First-principles data

A Si dangling bond (backed by two Si and one Ge, a centre of the Pb family) with added H near the interface of SiO2 on Si0.5Ge0.5(001) with the in-plane lattice parameter of the Si0.5Ge0.5 fixed to that of Si (0.9 angstroms inside the Si0.5Ge0.5 from interface 1) was studied in HISS (remark: one site in one model; a lower structure may be missing; the same calculation in HSE06 missed its lab check), where its passivation energy referenced to molecular H2 (negative = exothermic, EF at mid-gap of Si0.5Ge0.5) equals -1.23 eV.
O on N's site with added H near the interface of Si3N4 on the polar faces of Al0.25Ga0.75N (interface 1: metal-face Al0.25Ga0.75N(0001)/Si3N4, 4.1 Å into Al0.25Ga0.75N) was studied in HISS (remark: one site in one model; the passivant doesn't stay bonded at the defect; its depth differs with its charge; not checked against measurements), where its passivation energy referenced to molecular H2 (negative = exothermic, EF at mid-gap of Al0.25Ga0.75N) equals 1.37 eV.
an O vacancy with added 2 H near the interface of SiO2 on relaxed Si0.25Ge0.75(001) (0.0 Å deep in a-SiO2, measured from interface 1) was studied in DFT-HSE06 (remark: one site in one model; not checked against measurements), where its passivation energy referenced to molecular H2 (negative = exothermic, EF at mid-gap of Si0.25Ge0.75) equals 0.00 eV.
Within HISS, substitutional Ti on an Al site with added H near the amorphous Al2O3/amorphous InGaZnO4 interface (1.3 Å deep in a-Al2O3, measured from interface 1) (remark: one site in one model; the passivant doesn't stay bonded at the defect; its depth differs with its charge; not checked against measurements) is found to have an E_reaction (passivation, H2 reservoir) at EF = E_midgap of amorphous InGaZnO4, negative for exothermic of -1.86 eV.